Computed values

amorphous In-Ga oxide (In:Ga = 2:1), In atom (bonded to 5 O; 2.98 Å from the defect) at an O vacancy holding two H (charge +2; as one H on metal and a hydroxyl; the missing O was bonded to 1 In and 2 Ga; nearest metals Ga at 2.0 Å, Ga at 2.1 Å, In at 2.4 Å, In at 3.0 Å and Ga at 3.7 Å); r²SCAN (remark: such values missed their lab check, which had only other elements; a learned potential made the glass); ¹¹⁵In nuclear quadrupole coupling constant (C_Q) -257 MHz; EFG tensor asymmetry 0.85
amorphous In-Ga mixed oxide with a molar In-to-Ga ratio of 3:1, In atom (bonded to 6 O at 2.09 to 2.31 Å), melt-quench model no. 7, without defects; r²SCAN (remark: such values missed their lab check, which had only other elements; a learned potential made the glass); ¹¹⁵In nuclear quadrupole coupling constant (C_Q) -222 MHz; EFG tensor asymmetry 0.42
amorphous In-Ga mixed oxide with a molar In-to-Ga ratio of 1:2, In atom (neighbours O at 2.03, 2.14, 2.16, 2.16, 2.20 and 2.34 Å; nearest metal Ga at 2.99 Å; 3.33 Å from the defect) at interstitial H (charge +1; as a hydroxyl; nearest metals Ga at 2.6 Å, Ga at 2.6 Å, Ga at 2.7 Å, Ga at 3.1 Å and In at 3.3 Å); HSE06 on r²SCAN geometries (remark: such values missed their lab check, which had only other elements; a learned potential made the glass; includes a lasting rearrangement of the glass); ¹¹⁵In nuclear quadrupole coupling constant (C_Q) 220 MHz; EFG tensor asymmetry 0.77
amorphous oxide with a metal composition of In:Ga:Zn = 2:3:1, In atom (bonded to 4 O and 1 H; to 6 O without the defect; 2.26 Å from the defect) at an O vacancy holding two H (charge +2; as one H on metal and a hydroxyl; the missing O was bonded to 2 In and 2 Ga; nearest metals Ga at 1.9 Å, Ga at 2.4 Å, In at 2.5 Å, In at 3.0 Å and In at 3.4 Å); LAK on r²SCAN geometries (remark: such values missed their lab check, which had only other elements; a learned potential made the glass); ¹¹⁵In nuclear quadrupole coupling constant (C_Q) -134 MHz
amorphous In-Zn mixed oxide with a molar In-to-Zn ratio of 1:2, In atom (bonded to 5 O; to 6 O without the defect; 2.55 Å from the defect) at an O vacancy with one H 3.9 Å away (charge -1; as H on metal; the missing O was bonded to 1 In and 3 Zn; the metals nearest to the vacant site are In at 1.7 Å, Zn at 1.8 Å, In at 2.4 Å, In at 2.5 Å and Zn at 3.2 Å); HSE06 on r²SCAN geometries (remark: such values missed their lab check, which had only other elements; a learned potential made the glass; it may ionize in a larger cell; metals trap two of the electrons, and in HSE06 such forms are almost never as stable as charge +1; includes a lasting rearrangement of the glass); ¹¹⁵In nuclear quadrupole coupling constant (C_Q) 271 MHz
amorphous In-Zn oxide (In:Zn = 5:1), In atom (bonded to 5 O and 1 H; to 6 O without the defect; 1.90 Å from the defect) at an O vacancy holding two H (charge 0; as two H on metals; the missing O was bonded to 2 In and 1 Zn; nearest metals Zn at 2.0 Å, In at 2.2 Å, In at 2.5 Å, Zn at 2.7 Å and In at 3.5 Å); HSE06 on r²SCAN geometries (remark: such values missed their lab check, which had only other elements; a learned potential made the glass; includes a lasting rearrangement of the glass); ¹¹⁵In nuclear quadrupole coupling constant (C_Q) -223 MHz
amorphous oxide with a metal composition of In:Ga:Zn = 5:1:6, In atom (bonded to 5 O and 1 H; to 6 O without the defect; 1.93 Å from the defect) at an O vacancy holding one H (charge +1; as H on metal; the missing O was bonded to 2 In and 2 Zn; nearest metals Zn at 1.7 Å, In at 2.0 Å, In at 2.6 Å, Zn at 2.8 Å and Zn at 3.0 Å); HSE06 on r²SCAN geometries (remark: such values missed their lab check, which had only other elements; a learned potential made the glass); ¹¹⁵In nuclear quadrupole coupling constant (C_Q) -191 MHz
amorphous In-Ga-Zn oxide (In:Ga:Zn = 3:2:1), In atom (bonded to 6 O; 2.47 Å from the defect) at an O vacancy with one H 6.8 Å away (charge +1; as H on metal; the missing O was bonded to 2 In, 1 Ga and 1 Zn; the metals nearest to the vacant site are Zn at 1.9 Å, In at 1.9 Å, Ga at 2.3 Å, In at 2.5 Å and In at 3.4 Å); LAK on r²SCAN geometries (remark: such values missed their lab check, which had only other elements; a learned potential made the glass; includes a lasting rearrangement of the glass); ¹¹⁵In nuclear quadrupole coupling constant (C_Q) 186 MHz
amorphous In-Ga oxide (In:Ga = 1:5), In atom (bonded to 6 O; to 5 O without the defect; 3.28 Å from the defect) at an O vacancy holding one H (charge +1; as H on metal; the missing O was bonded to 1 In and 2 Ga; nearest metals Ga at 1.7 Å, In at 2.1 Å, Ga at 2.3 Å, Ga at 3.2 Å and Ga at 3.4 Å); r²SCAN (remark: such values missed their lab check, which had only other elements; a learned potential made the glass); ¹¹⁵In nuclear quadrupole coupling constant (C_Q) 150 MHz; EFG tensor asymmetry 0.80
amorphous In-Ga-Zn oxide (In:Ga:Zn = 4:1:1), In atom (bonded to 5 O and 1 H; to 6 O without the defect; 1.84 Å from the defect) at an O vacancy with one H 4.2 Å away (charge -1; as H on metal; the missing O was bonded to 1 In and 2 Ga; the metals nearest to the vacant site are Zn at 1.7 Å, In at 1.8 Å, In at 2.3 Å, In at 2.4 Å and Ga at 3.5 Å); LAK on r²SCAN geometries (remark: such values missed their lab check, which had only other elements; a learned potential made the glass; metals trap two of the electrons, and in HSE06 such forms are almost never as stable as charge +1); ¹¹⁵In nuclear quadrupole coupling constant (C_Q) -57 MHz
amorphous In-Ga-Zn oxide (In:Ga:Zn = 10:1:1), In atom (bonded to 6 O; 3.81 Å from the defect) at an O vacancy (charge +2; the missing O was bonded to 2 In and 1 Zn; nearest metals Zn at 1.9 Å, In at 2.2 Å, In at 2.3 Å, In at 3.2 Å and In at 3.5 Å); r²SCAN (remark: such values missed their lab check, which had only other elements; a learned potential made the glass); ¹¹⁵In nuclear quadrupole coupling constant (C_Q) 200 MHz; EFG tensor asymmetry 0.39
amorphous In-Zn mixed oxide with a molar In-to-Zn ratio of 1:1, In atom (bonded to 6 O; 3.82 Å from the defect) at an O vacancy holding two H (charge +2; as one H on metal and a hydroxyl; the missing O was bonded to 2 In and 2 Zn; nearest metals Zn at 1.9 Å, In at 2.1 Å, Zn at 2.6 Å, In at 3.0 Å and In at 3.6 Å); LAK on r²SCAN geometries (remark: such values missed their lab check, which had only other elements; a learned potential made the glass; the sign means little, as η is near 1); ¹¹⁵In nuclear quadrupole coupling constant (C_Q) 144 MHz